Simulation summary

1. Ba2Pt4NiGe3 in P-4m2, neutral Ge vacancy (4-fold site), 30-atom cell: HSE06 DOS within ~0.4 eV of EF 0.450 states/eV per atom
2. AuTeSe in P2/c, neutral gold vacancy (VAu) (4-fold site), 24-atom cell: HISS DOS within ~0.4 eV of EF 0.288 states/eV per atom
3. Ag₅In₂Sn in Pmmm, zinc incorporated on the indium sublattice (ZnIn), 25% Zn: PBEsol DOS within ~0.4 eV of EF 0.310 states/eV per atom
4. Cu₂Al₃ in P3̄m1, scandium incorporated on the copper sublattice (ScCu), 1 in 18: r2SCAN+rVV10 DOS within ~0.4 eV of EF 0.302 states/eV per atom
5. Nb₆O in C2/m, neutral niobium vacancy (VNb) (site 1 of 2), 28-atom cell: HSEsol DOS within ~0.4 eV of EF 0.634 states/eV per atom
6. V₆Cr₇ in R3̄m, molybdenum incorporated on the vanadium sublattice (Mo_V) (15-fold site), 1 in 24: HSE06 DOS within ~0.4 eV of EF 0.611 states/eV per atom
7. Y₂Pd₃Pt₃Si in P1: PBEsol DOS within ~0.4 eV of EF 0.308 states/eV per atom
8. Nb3W9S17ClTe6 in P31m: HSE06+D3(BJ) DOS within ~0.4 eV of EF 0.177 states/eV per atom
9. Pd2CuSn in P4/mmm: r2SCAN DOS within ~0.4 eV of EF 0.387 states/eV per atom
10. Ti₆PdSb in Pm3̄: LDA DOS within ~0.4 eV of EF 1.094 states/eV per atom
11. ZrRhCuSi2 in I-4m2, Au substituting for Cu, 1 in 5: PBEsol DOS within ~0.4 eV of EF 0.470 states/eV per atom
12. MgYAl₄ in P3̄m1, tin incorporated on the magnesium sublattice (SnMg), 1 in 6: r2SCAN DOS within ~0.4 eV of EF 0.424 states/eV per atom